(-111) face of monoclinic-phase HfO2 hydroxylated to 2.3 terminal and 2.3 bridging OH nm⁻² with 2.3 coadsorbed H2O nm⁻², surface Hf atom (bonded to 6 O, and to O of the adsorbate; 2.0 Å below the adsorbate-free surface's top heavy atom) beside adsorbed atomic O, coverage 0.76 per nm² by PBEsol ΔSCF on r²SCAN+rVV10 geometries (remark: its lab check passed, but had no case like this; its calibration, in a metal, may not carry over; less sure for a transition metal in a compound) → Hf 4f7/2 binding energy (referenced to the vacuum level of the adsorbate-free surface, calibrated to one measured line) 20.56 eV